First-principles data

Ta2Ba3RaO9 (P-3c1) | r2SCAN+rVV10 | D_calc: 7.60 g/cm³ | signed distance to the hull of all other phases (positive above): 14 meV/atom | cohesive energy (E_coh): 6.62 eV/atom
BiTlSCl2 (Pnma) | r2SCAN+rVV10 | D_calc: 6.11 g/cm³ | signed distance to the hull of all other phases (positive above): 0 meV/atom | cohesive energy (E_coh): 3.11 eV/atom
Ag2Na2Br3Cl (P4/mmm) | DFT (r2SCAN) | D_calc: 4.61 g/cm³ | signed distance to the hull of all other phases (positive above): 27 meV/atom | cohesive energy (E_coh): 2.82 eV/atom
GeTe (germanium(II) telluride) (P6_3mc) | r2SCAN+rVV10 | D_calc: 5.93 g/cm³ | cohesive energy (E_coh): 3.30 eV/atom; vs measured: GeTe (R3m): density 6.19 g/cm³ (298 K), cohesive energy 589 kJ/mol, or 3.05 eV per atom (heats of formation)